Relaxed structures from a DFT study of these cases:
- tricarbonyl(trimethylenemethane)ruthenium adsorbed on a full inhibitor layer of iodoethane (bound by EtI → C2H5* + I*; 1.7 per nm²) on bare TiN(100)
- the reaction Ru(tmm)(CO)3 → Ru(tmm)(CO)2* + CO* (Ru(tmm)(CO)3 = tricarbonyl(trimethylenemethane)ruthenium) at a full inhibitor layer of iodoethane (bound by EtI → C2H5* + I*; 1.7 per nm²) on bare TiN(100)
- tricarbonyl(trimethylenemethane)ruthenium adsorbed on a full inhibitor layer of iodoethane (bound by EtI → C2H5* + I*; 1.7 per nm²), less one molecule per cell, on bare TiN(100)
- the reaction Ru(tmm)(CO)3 → Ru(tmm)(CO)2* + CO* (Ru(tmm)(CO)3 = tricarbonyl(trimethylenemethane)ruthenium) at a full inhibitor layer of iodoethane (bound by EtI → C2H5* + I*; 1.7 per nm²), less one molecule per cell, on bare TiN(100)

They can include metastable forms and reference structures, such as a clean host or a free molecule. Learned potentials proposed many of the starting structures, and made any amorphous part.

A slab (C11H16I2N80O3RuTi80), relaxed in r2SCAN+rVV10 with the first 80 atoms held:
193
Lattice="13.3585 0 0 0 13.3585 0 0 0 25" pbc="T T F"
N 0 0 6
N 6.679 0 6
Ti 4.676 0.668 6
Ti 11.355 0.668 6
N 2.672 1.336 6
N 9.351 1.336 6
Ti 0.668 2.004 6
Ti 7.347 2.004 6
N 5.343 2.672 6
N 12.023 2.672 6
Ti 3.34 3.34 6
Ti 10.019 3.34 6
N 1.336 4.008 6
N 8.015 4.008 6
Ti 6.011 4.676 6
Ti 12.691 4.676 6
N 4.008 5.343 6
N 10.687 5.343 6
Ti 2.004 6.011 6
Ti 8.683 6.011 6
N 0 6.679 6
N 6.679 6.679 6
Ti 4.676 7.347 6
Ti 11.355 7.347 6
N 2.672 8.015 6
N 9.351 8.015 6
Ti 0.668 8.683 6
Ti 7.347 8.683 6
N 5.343 9.351 6
N 12.023 9.351 6
Ti 3.34 10.019 6
Ti 10.019 10.019 6
N 1.336 10.687 6
N 8.015 10.687 6
Ti 6.011 11.355 6
Ti 12.691 11.355 6
N 4.008 12.023 6
N 10.687 12.023 6
Ti 2.004 12.691 6
Ti 8.683 12.691 6
Ti 0 0 8.112
Ti 6.679 0 8.112
N 4.676 0.668 8.112
N 11.355 0.668 8.112
Ti 2.672 1.336 8.112
Ti 9.351 1.336 8.112
N 0.668 2.004 8.112
N 7.347 2.004 8.112
Ti 5.343 2.672 8.112
Ti 12.023 2.672 8.112
N 3.34 3.34 8.112
N 10.019 3.34 8.112
Ti 1.336 4.008 8.112
Ti 8.015 4.008 8.112
N 6.011 4.676 8.112
N 12.691 4.676 8.112
Ti 4.008 5.343 8.112
Ti 10.687 5.343 8.112
N 2.004 6.011 8.112
N 8.683 6.011 8.112
Ti 0 6.679 8.112
Ti 6.679 6.679 8.112
N 4.676 7.347 8.112
N 11.355 7.347 8.112
Ti 2.672 8.015 8.112
Ti 9.351 8.015 8.112
N 0.668 8.683 8.112
N 7.347 8.683 8.112
Ti 5.343 9.351 8.112
Ti 12.023 9.351 8.112
N 3.34 10.019 8.112
N 10.019 10.019 8.112
Ti 1.336 10.687 8.112
Ti 8.015 10.687 8.112
N 6.011 11.355 8.112
N 12.691 11.355 8.112
Ti 4.008 12.023 8.112
Ti 10.687 12.023 8.112
N 2.004 12.691 8.112
N 8.683 12.691 8.112
N 0.005 0.009 10.246
N 6.681 -0.001 10.244
Ti 4.667 0.65 10.214
Ti 11.345 0.663 10.232
N 2.669 1.338 10.243
N 9.351 1.345 10.244
Ti 0.674 2.041 10.222
Ti 7.35 2.001 10.224
N 5.338 2.675 10.242
N 12.021 2.672 10.243
Ti 3.312 3.351 10.224
Ti 10.034 3.38 10.218
N 1.333 4.011 10.237
N 8.013 4.009 10.242
Ti 6.014 4.704 10.218
Ti 12.698 4.674 10.228
N 4.005 5.344 10.249
N 10.692 5.344 10.244
Ti 2.002 5.993 10.241
Ti 8.693 6.013 10.235
Ti 4.657 7.348 10.241
Ti 11.334 7.321 10.24
N 2.669 8.01 10.221
Ti 0.683 8.679 10.249
N 12.025 9.342 10.244
Ti 3.341 10.018 10.232
Ti 10.025 10.023 10.222
N 1.335 10.687 10.248
Ti 5.998 11.359 10.225
Ti 12.68 11.352 10.222
N 10.687 12.023 10.23
Ti 2.024 12.683 10.22
Ti 8.689 12.677 10.232
N -0.001 6.68 10.252
N 6.678 6.68 10.264
N 9.353 8.018 10.261
Ti 7.351 8.658 10.25
N 5.345 9.347 10.251
N 8.012 10.679 10.259
N 4.008 12.019 10.253
Ti 6.67 0.006 12.243
Ti 13.356 0.001 12.229
Ti 2.673 1.328 12.24
Ti 9.34 1.336 12.234
Ti 5.354 2.667 12.224
Ti 8.009 4.018 12.24
Ti 13.353 6.674 12.244
Ti 1.348 10.702 12.246
N 4.678 0.686 12.329
Ti 12.018 2.661 12.256
N 3.345 3.328 12.338
N 10.006 3.331 12.326
N 6 4.648 12.311
N 12.699 4.674 12.327
Ti 4.006 5.338 12.265
N 1.994 5.999 12.341
N 4.671 7.346 12.32
Ti 2.656 8.031 12.332
Ti 9.345 7.97 12.289
Ti 5.336 9.345 12.251
Ti 12.061 9.36 12.271
N 3.341 10.026 12.327
Ti 7.98 10.706 12.28
N 6.024 11.351 12.343
N 12.71 11.371 12.332
Ti 10.696 12.059 12.27
N 1.991 12.7 12.336
N 11.356 0.686 12.377
N 0.668 1.997 12.365
N 7.343 2.006 12.384
N 8.69 6.002 12.36
Ti 6.643 6.674 12.4
N 11.358 7.336 12.367
N 0.654 8.689 12.378
N 7.341 8.681 12.359
N 10.03 10.027 12.368
Ti 4.015 12.015 12.398
N 8.672 12.701 12.364
Ti 1.341 4.003 12.529
Ti 10.688 5.327 12.526
H 8.62 7.791 14.548
C 2.656 8.054 14.54
H 7.334 9.907 14.527
Ru 10.302 10.217 14.5
H 12.154 3.278 14.587
C 1.494 4.123 14.666
C 10.849 5.04 14.652
H 3.301 5.364 14.704
C 10.679 12.077 14.826
C 12.087 9.66 14.875
H 10.448 2.921 14.957
H 0.758 4.882 14.969
H 11.583 5.78 15.002
H 1.15 3.177 15.102
C 11.251 3.646 15.113
H 3.584 3.661 15.072
H 9.884 5.317 15.097
C 9.383 8.29 15.146
C 8.115 10.367 15.131
C 2.872 4.479 15.203
I 6.341 6.416 15.186
I 4.052 12 15.181
O 13.044 9.356 15.446
O 10.811 13.05 15.437
H 10.083 7.617 15.627
H 7.842 11.307 15.596
O 2.607 8.057 15.669
C 8.95 9.458 15.862
H 11.528 3.594 16.172
H 2.876 4.742 16.267
C 9.941 10.058 16.685
H 10.664 9.426 17.185
H 9.733 11.011 17.153

A slab (C4H10I2N80Ti80), relaxed in r2SCAN+rVV10 with the first 80 atoms held:
176
Lattice="13.3585 0 0 0 13.3585 0 0 0 25" pbc="T T F"
N 0 0 6
N 6.679 0 6
Ti 4.676 0.668 6
Ti 11.355 0.668 6
N 2.672 1.336 6
N 9.351 1.336 6
Ti 0.668 2.004 6
Ti 7.347 2.004 6
N 5.343 2.672 6
N 12.023 2.672 6
Ti 3.34 3.34 6
Ti 10.019 3.34 6
N 1.336 4.008 6
N 8.015 4.008 6
Ti 6.011 4.676 6
Ti 12.691 4.676 6
N 4.008 5.343 6
N 10.687 5.343 6
Ti 2.004 6.011 6
Ti 8.683 6.011 6
N 0 6.679 6
N 6.679 6.679 6
Ti 4.676 7.347 6
Ti 11.355 7.347 6
N 2.672 8.015 6
N 9.351 8.015 6
Ti 0.668 8.683 6
Ti 7.347 8.683 6
N 5.343 9.351 6
N 12.023 9.351 6
Ti 3.34 10.019 6
Ti 10.019 10.019 6
N 1.336 10.687 6
N 8.015 10.687 6
Ti 6.011 11.355 6
Ti 12.691 11.355 6
N 4.008 12.023 6
N 10.687 12.023 6
Ti 2.004 12.691 6
Ti 8.683 12.691 6
Ti 0 0 8.112
Ti 6.679 0 8.112
N 4.676 0.668 8.112
N 11.355 0.668 8.112
Ti 2.672 1.336 8.112
Ti 9.351 1.336 8.112
N 0.668 2.004 8.112
N 7.347 2.004 8.112
Ti 5.343 2.672 8.112
Ti 12.023 2.672 8.112
N 3.34 3.34 8.112
N 10.019 3.34 8.112
Ti 1.336 4.008 8.112
Ti 8.015 4.008 8.112
N 6.011 4.676 8.112
N 12.691 4.676 8.112
Ti 4.008 5.343 8.112
Ti 10.687 5.343 8.112
N 2.004 6.011 8.112
N 8.683 6.011 8.112
Ti 0 6.679 8.112
Ti 6.679 6.679 8.112
N 4.676 7.347 8.112
N 11.355 7.347 8.112
Ti 2.672 8.015 8.112
Ti 9.351 8.015 8.112
N 0.668 8.683 8.112
N 7.347 8.683 8.112
Ti 5.343 9.351 8.112
Ti 12.023 9.351 8.112
N 3.34 10.019 8.112
N 10.019 10.019 8.112
Ti 1.336 10.687 8.112
Ti 8.015 10.687 8.112
N 6.011 11.355 8.112
N 12.691 11.355 8.112
Ti 4.008 12.023 8.112
Ti 10.687 12.023 8.112
N 2.004 12.691 8.112
N 8.683 12.691 8.112
N 0.004 0.01 10.247
N 6.679 0 10.243
Ti 4.668 0.645 10.219
Ti 11.348 0.674 10.227
N 2.669 1.337 10.246
N 9.352 1.347 10.243
Ti 0.674 2.04 10.23
Ti 7.352 2.002 10.226
N 5.34 2.674 10.244
N 12.022 2.673 10.248
Ti 3.318 3.35 10.225
Ti 10.035 3.378 10.224
N 1.334 4.006 10.244
N 8.014 4.008 10.245
Ti 6.014 4.706 10.226
Ti 12.695 4.671 10.232
N 4.007 5.344 10.246
N 10.691 5.343 10.243
Ti 1.994 5.969 10.222
Ti 8.687 6.009 10.229
N 0 6.678 10.243
Ti 4.686 7.339 10.23
Ti 11.34 7.311 10.227
N 2.672 8.012 10.244
N 9.35 8.015 10.248
Ti 0.664 8.687 10.227
Ti 7.338 8.656 10.227
N 5.342 9.35 10.249
N 12.019 9.341 10.244
Ti 3.348 10.045 10.221
Ti 10.026 10.018 10.219
N 1.335 10.687 10.243
N 8.009 10.679 10.243
Ti 5.992 11.362 10.226
Ti 12.689 11.355 10.226
N 10.686 12.024 10.237
Ti 2.018 12.682 10.219
Ti 8.682 12.688 10.223
N 6.683 6.678 10.268
N 4.007 12.024 10.259
Ti 2.673 1.327 12.246
Ti 9.343 1.331 12.233
Ti 5.355 2.669 12.226
Ti 8.01 4.015 12.244
Ti 0 6.679 12.234
Ti 2.666 8.026 12.228
Ti 9.345 8.01 12.249
Ti 12.028 9.359 12.236
Ti 1.341 10.692 12.246
Ti 8.015 10.688 12.232
Ti 10.685 12.028 12.233
Ti 6.671 13.356 12.244
Ti 13.351 13.353 12.234
N 4.681 0.686 12.328
Ti 12.023 2.673 12.261
N 3.35 3.328 12.331
N 10.008 3.333 12.335
N 6.004 4.66 12.341
N 12.704 4.676 12.331
Ti 4.008 5.345 12.263
N 2 6.025 12.335
N 8.701 6.006 12.327
N 4.66 7.353 12.345
N 7.352 8.7 12.337
Ti 5.342 9.35 12.255
N 3.334 10.007 12.339
N 6.024 11.35 12.347
N 1.983 12.697 12.32
N 11.35 0.67 12.386
N 0.667 1.999 12.377
N 7.346 2.004 12.385
Ti 6.665 6.687 12.419
N 11.354 7.351 12.375
N 0.665 8.681 12.386
N 10.018 10.019 12.376
N 12.688 11.357 12.385
Ti 4.005 12.02 12.406
N 8.682 12.689 12.381
Ti 1.351 4.002 12.528
Ti 10.681 5.343 12.531
H 12.15 3.315 14.624
C 10.865 5.091 14.649
H 3.264 5.606 14.636
C 1.611 4.159 14.654
H 10.437 2.983 14.985
H 3.76 3.927 14.95
H 0.813 4.825 15.009
H 11.613 5.825 14.977
H 1.404 3.172 15.09
C 11.247 3.702 15.137
C 2.969 4.662 15.129
H 9.91 5.404 15.092
I 6.761 6.68 15.182
I 3.877 12.138 15.177
H 11.512 3.668 16.2
H 3.003 4.898 16.197

A slab (C11H16I2N80O3RuTi80), relaxed in r2SCAN+rVV10 with the first 80 atoms held:
193
Lattice="13.3585 0 0 0 13.3585 0 0 0 25" pbc="T T F"
N 0 0 6
N 6.679 0 6
Ti 4.676 0.668 6
Ti 11.355 0.668 6
N 2.672 1.336 6
N 9.351 1.336 6
Ti 0.668 2.004 6
Ti 7.347 2.004 6
N 5.343 2.672 6
N 12.023 2.672 6
Ti 3.34 3.34 6
Ti 10.019 3.34 6
N 1.336 4.008 6
N 8.015 4.008 6
Ti 6.011 4.676 6
Ti 12.691 4.676 6
N 4.008 5.343 6
N 10.687 5.343 6
Ti 2.004 6.011 6
Ti 8.683 6.011 6
N 0 6.679 6
N 6.679 6.679 6
Ti 4.676 7.347 6
Ti 11.355 7.347 6
N 2.672 8.015 6
N 9.351 8.015 6
Ti 0.668 8.683 6
Ti 7.347 8.683 6
N 5.343 9.351 6
N 12.023 9.351 6
Ti 3.34 10.019 6
Ti 10.019 10.019 6
N 1.336 10.687 6
N 8.015 10.687 6
Ti 6.011 11.355 6
Ti 12.691 11.355 6
N 4.008 12.023 6
N 10.687 12.023 6
Ti 2.004 12.691 6
Ti 8.683 12.691 6
Ti 0 0 8.112
Ti 6.679 0 8.112
N 4.676 0.668 8.112
N 11.355 0.668 8.112
Ti 2.672 1.336 8.112
Ti 9.351 1.336 8.112
N 0.668 2.004 8.112
N 7.347 2.004 8.112
Ti 5.343 2.672 8.112
Ti 12.023 2.672 8.112
N 3.34 3.34 8.112
N 10.019 3.34 8.112
Ti 1.336 4.008 8.112
Ti 8.015 4.008 8.112
N 6.011 4.676 8.112
N 12.691 4.676 8.112
Ti 4.008 5.343 8.112
Ti 10.687 5.343 8.112
N 2.004 6.011 8.112
N 8.683 6.011 8.112
Ti 0 6.679 8.112
Ti 6.679 6.679 8.112
N 4.676 7.347 8.112
N 11.355 7.347 8.112
Ti 2.672 8.015 8.112
Ti 9.351 8.015 8.112
N 0.668 8.683 8.112
N 7.347 8.683 8.112
Ti 5.343 9.351 8.112
Ti 12.023 9.351 8.112
N 3.34 10.019 8.112
N 10.019 10.019 8.112
Ti 1.336 10.687 8.112
Ti 8.015 10.687 8.112
N 6.011 11.355 8.112
N 12.691 11.355 8.112
Ti 4.008 12.023 8.112
Ti 10.687 12.023 8.112
N 2.004 12.691 8.112
N 8.683 12.691 8.112
N 0.003 0.01 10.241
N 6.679 0 10.241
Ti 4.668 0.654 10.233
Ti 11.34 0.67 10.222
N 2.673 1.336 10.244
N 9.353 1.347 10.242
Ti 0.684 2.042 10.221
Ti 7.356 2 10.239
N 5.342 2.67 10.25
N 12.024 2.673 10.242
Ti 3.324 3.345 10.23
Ti 10.03 3.376 10.225
N 1.334 4.007 10.243
N 8.015 4.009 10.245
Ti 6.015 4.69 10.229
Ti 12.694 4.678 10.23
N 4.008 5.342 10.245
N 10.688 5.345 10.239
Ti 1.993 5.969 10.224
Ti 8.689 6.013 10.23
N 0.001 6.68 10.243
Ti 4.687 7.341 10.222
Ti 11.339 7.311 10.223
N 2.671 8.009 10.248
N 9.351 8.016 10.25
Ti 0.666 8.686 10.226
Ti 7.345 8.663 10.238
N 5.344 9.35 10.246
N 12.019 9.342 10.243
Ti 3.344 10.039 10.217
Ti 10.016 10.02 10.234
N 1.335 10.687 10.242
Ti 6.001 11.36 10.232
Ti 12.692 11.353 10.222
N 10.687 12.022 10.238
Ti 2.02 12.685 10.218
Ti 8.684 12.691 10.234
N 6.682 6.679 10.265
N 8.011 10.682 10.251
N 4.009 12.023 10.258
Ti 6.678 0.001 12.24
Ti 12.03 2.677 12.231
Ti 8.009 4.018 12.242
Ti 4.018 5.346 12.25
Ti 0.001 6.677 12.235
Ti 2.667 8.02 12.228
Ti 5.341 9.346 12.249
Ti 12.028 9.362 12.234
Ti 10.689 12.021 12.232
Ti 13.352 13.351 12.222
N 4.676 0.666 12.348
Ti 2.667 1.332 12.254
Ti 9.364 1.338 12.267
N 0.659 1.997 12.339
Ti 5.348 2.661 12.269
N 3.348 3.338 12.343
N 6.007 4.656 12.321
N 8.686 6.012 12.328
N 4.656 7.354 12.325
N 11.366 7.354 12.337
Ti 9.351 8.012 12.259
N 3.334 9.995 12.309
Ti 1.345 10.692 12.25
Ti 8.011 10.684 12.273
N 6.011 11.355 12.343
N 1.982 12.702 12.314
N 11.367 0.669 12.362
N 7.354 2.008 12.375
N 10.028 3.35 12.351
N 12.693 4.677 12.355
N 2.003 6.016 12.368
Ti 6.665 6.683 12.404
N 0.669 8.68 12.384
N 7.347 8.689 12.365
N 10.025 10.018 12.389
N 12.691 11.358 12.384
Ti 4.002 12.02 12.382
N 8.689 12.693 12.376
Ti 1.349 4.001 12.527
Ti 10.682 5.343 12.531
O 9.651 1.504 14.69
H 2.749 2.003 14.677
O 5.372 2.271 14.747
C 1.485 3.794 14.664
C 10.554 5.521 14.666
H 9.486 7.427 14.752
O 7.624 11.013 14.818
H 1.043 1.687 15.023
H 2.24 4.525 14.983
H 9.703 4.889 14.956
H 0.534 4.123 15.104
H 11.449 5.061 15.105
H 11.232 7.555 15.055
C 6.026 1.467 15.249
C 1.851 2.408 15.176
I 6.421 6.469 15.193
C 10.353 6.926 15.218
I 3.599 11.786 15.176
C 8.761 1.078 15.293
C 7.382 12.032 15.296
Ru 7.278 0.369 16.203
H 2.101 2.384 16.244
H 10.126 6.94 16.291
H 4.983 0.315 17.899
H 5.788 12.023 17.937
C 5.899 13.098 17.879
C 7.25 1.738 17.972
H 6.372 2.369 18.019
C 8.302 12.932 18.027
H 8.199 2.23 18.142
H 8.249 11.854 18.123
H 9.27 0.023 18.205
C 7.123 0.346 18.284

A slab (C11H16I2N80O3RuTi80), relaxed in r2SCAN+rVV10 with the first 80 atoms held:
193
Lattice="13.3585 0 0 0 13.3585 0 0 0 25" pbc="T T F"
N 0 0 6
N 6.679 0 6
Ti 4.676 0.668 6
Ti 11.355 0.668 6
N 2.672 1.336 6
N 9.351 1.336 6
Ti 0.668 2.004 6
Ti 7.347 2.004 6
N 5.343 2.672 6
N 12.023 2.672 6
Ti 3.34 3.34 6
Ti 10.019 3.34 6
N 1.336 4.008 6
N 8.015 4.008 6
Ti 6.011 4.676 6
Ti 12.691 4.676 6
N 4.008 5.343 6
N 10.687 5.343 6
Ti 2.004 6.011 6
Ti 8.683 6.011 6
N 0 6.679 6
N 6.679 6.679 6
Ti 4.676 7.347 6
Ti 11.355 7.347 6
N 2.672 8.015 6
N 9.351 8.015 6
Ti 0.668 8.683 6
Ti 7.347 8.683 6
N 5.343 9.351 6
N 12.023 9.351 6
Ti 3.34 10.019 6
Ti 10.019 10.019 6
N 1.336 10.687 6
N 8.015 10.687 6
Ti 6.011 11.355 6
Ti 12.691 11.355 6
N 4.008 12.023 6
N 10.687 12.023 6
Ti 2.004 12.691 6
Ti 8.683 12.691 6
Ti 0 0 8.112
Ti 6.679 0 8.112
N 4.676 0.668 8.112
N 11.355 0.668 8.112
Ti 2.672 1.336 8.112
Ti 9.351 1.336 8.112
N 0.668 2.004 8.112
N 7.347 2.004 8.112
Ti 5.343 2.672 8.112
Ti 12.023 2.672 8.112
N 3.34 3.34 8.112
N 10.019 3.34 8.112
Ti 1.336 4.008 8.112
Ti 8.015 4.008 8.112
N 6.011 4.676 8.112
N 12.691 4.676 8.112
Ti 4.008 5.343 8.112
Ti 10.687 5.343 8.112
N 2.004 6.011 8.112
N 8.683 6.011 8.112
Ti 0 6.679 8.112
Ti 6.679 6.679 8.112
N 4.676 7.347 8.112
N 11.355 7.347 8.112
Ti 2.672 8.015 8.112
Ti 9.351 8.015 8.112
N 0.668 8.683 8.112
N 7.347 8.683 8.112
Ti 5.343 9.351 8.112
Ti 12.023 9.351 8.112
N 3.34 10.019 8.112
N 10.019 10.019 8.112
Ti 1.336 10.687 8.112
Ti 8.015 10.687 8.112
N 6.011 11.355 8.112
N 12.691 11.355 8.112
Ti 4.008 12.023 8.112
Ti 10.687 12.023 8.112
N 2.004 12.691 8.112
N 8.683 12.691 8.112
N 0.004 0.009 10.242
N 6.678 0.001 10.245
Ti 4.668 0.66 10.233
Ti 11.338 0.67 10.224
N 2.672 1.337 10.246
N 9.351 1.347 10.243
Ti 0.684 2.041 10.223
Ti 7.354 2.002 10.242
N 12.023 2.672 10.242
Ti 3.325 3.344 10.23
Ti 10.026 3.367 10.232
N 1.334 4.007 10.243
N 8.014 4.008 10.248
Ti 6.016 4.692 10.232
Ti 12.694 4.679 10.232
N 4.006 5.344 10.245
N 10.689 5.341 10.242
Ti 1.987 5.973 10.229
Ti 8.688 6.008 10.23
N 0 6.679 10.246
Ti 4.685 7.344 10.222
Ti 11.344 7.309 10.225
N 2.67 8.01 10.247
N 9.35 8.014 10.245
Ti 0.663 8.681 10.228
Ti 7.336 8.659 10.222
N 12.021 9.34 10.241
N 5.341 9.351 10.247
Ti 3.345 10.04 10.223
Ti 10.025 10.018 10.222
N 1.336 10.687 10.242
N 8.01 10.684 10.242
Ti 5.991 11.361 10.225
Ti 12.692 11.354 10.221
N 10.687 12.022 10.236
Ti 2.025 12.686 10.223
Ti 8.687 12.701 10.226
N 5.343 2.674 10.251
N 6.682 6.677 10.261
N 4.009 12.026 10.259
Ti 12.025 2.673 12.231
Ti 8.015 4.017 12.245
Ti 4.01 5.349 12.244
Ti 2.667 8.022 12.231
Ti 9.343 8.013 12.241
Ti 12.025 9.358 12.231
Ti 1.34 10.69 12.243
Ti 8.018 10.686 12.229
Ti 10.689 12.02 12.229
Ti 13.353 13.35 12.223
Ti 6.67 13.353 12.242
N 4.679 0.678 12.338
Ti 2.67 1.331 12.259
Ti 9.358 1.323 12.284
N 0.656 1.994 12.335
Ti 5.35 2.673 12.282
N 3.345 3.343 12.334
N 6.009 4.671 12.339
N 12.698 4.668 12.336
N 8.692 6.011 12.344
Ti 13.356 6.677 12.255
N 4.653 7.354 12.325
N 11.351 7.358 12.339
N 7.352 8.7 12.334
Ti 5.342 9.351 12.254
N 3.332 10.004 12.337
N 6.026 11.349 12.338
N 1.985 12.697 12.336
N 11.366 0.665 12.364
N 7.349 2.004 12.379
N 10.022 3.344 12.366
N 2.002 6.015 12.376
Ti 6.663 6.688 12.391
N 0.664 8.682 12.385
N 10.018 10.017 12.382
N 12.69 11.355 12.383
Ti 4.005 12.021 12.401
N 8.681 12.68 12.373
Ti 1.345 3.997 12.526
Ti 10.679 5.345 12.521
O 9.457 1.257 14.619
H 2.846 2.018 14.636
O 5.388 2.69 14.659
C 1.476 3.735 14.66
C 10.932 5.417 14.659
H 13.002 6.136 14.679
H 1.154 1.598 14.96
H 11.118 4.379 14.972
H 2.178 4.504 15.013
H 11.787 7.382 15.028
C 1.922 2.358 15.135
H 0.502 3.986 15.098
H 9.963 5.708 15.087
C 12.034 6.329 15.18
I 6.518 6.816 15.189
I 3.979 12.016 15.186
C 8.704 1.474 15.473
C 6.136 2.425 15.497
H 2.168 2.313 16.203
H 12.249 6.198 16.247
Ru 7.456 1.971 16.784
H 7.709 4.807 16.827
H 9.389 4.062 16.864
C 8.348 3.996 17.156
C 6.816 0.22 17.317
O 6.531 12.561 17.739
H 9.864 2.138 18.312
C 8.007 3.258 18.331
H 5.929 3.872 18.261
C 6.606 3.078 18.549
C 8.813 2.102 18.57
H 8.539 1.426 19.371
H 6.279 2.428 19.352
